First-principles data

1. first intermediate of In–As bond scission in InCl₂(H₂O)-AsH₂ (InAs cluster model) by H₃PO₄ in water, 3 further explicit waters, etchant at 1 mol/L, a path on which the metal first binds the new group; at this point: with the bond whole and a new group other than water on the metal: ωB97M-V/SMD//B3LYP-D4 intrinsic atomic orbital charge on the leaving As -0.10 e